crystal  space group  theory  clamped-ion dielectric permittivity ε(∞)  phonon contribution to the static permittivity  refractive index  optical anisotropy Δn  reflectance R (hν < E$_g$)  α$_{el}$ [Å³ per formula unit]
AlWO$_4$  No. 12  r²SCAN+U  5.32  14.8  2.31  0.697  0.156  8.38